Simulation summary

formula & symmetry & case & method & remark & smallest-magnitude principal value of the ¹⁷O hyperfine tensor [MHz] & intermediate-magnitude principal value of the ¹⁷O hyperfine tensor [MHz] & ¹⁷O HFC principal value A$_{ii}$ (greatest in magnitude) [MHz] & core-polarization contribution to the ¹⁷O isotropic hyperfine coupling constant [MHz] \\
\hline
low quartz (silicon(IV) oxide) & - & As–F defect pair (As$_{\mathrm{Si}}$–F$_{\mathrm{O}}$), charge +1, spin 1/2, about C1 symmetry, nucleus: O with 2 Si at 1.64 Å, 2.59 Å from the atom with the most spin & HSE06 & this charge is never the stable one & -63.5 & -63.7 & -117 & 13.5 \\
monoclinic HfO2 & P21/c & P on Hf's site, charge 0, spin 1/2, about C1 symmetry, nucleus: O with 3 Hf at 2.08 to 2.14 Å, 2.8 Å from the atom with the most spin & HSE06 & this charge is never the stable one & -18.6 & -18.7 & -38.6 & 5.09 \\
alpha-aluminum(III) oxide & #167 & Al self-interstitial (Al$_{\mathrm{i}}$), charge -2, spin 1/2, about C3 symmetry, nucleus: O with 4 Al at 1.82 to 2.00 Å, 3.67 Å from the atom with the most spin, mean of 3 alike & HSE06 & the state is in doubt & -1.34 & -1.45 & -2.25 & 0.14 \\